DFT-PBEsol run on BN (space group F-43m), interstitial Cu, charge -1 (remark: from a small supercell, whose images affect the defect strongly) finished: distance from Cu to N (the 4th nearest N) = 1.95 Å, stretching force constant between Cu and N (the 4th nearest N) = 6.6 eV/Å²